Computed values

Within hybrid DFT (HSE06), NiPdCu₄Si₂ (space group Cmmm) (remark: doubtful: it includes the strain energy of another functional's geometry) is found to have a ΔH_mix relative to NiCu₂Si (I4/mmm) and PdCu₂Si (I4/mmm) of 14.48 meV/atom.